Simulation summary

Sr2ThHfP4 (P2/m) by HSE06 => calculated bandgap 0.23 eV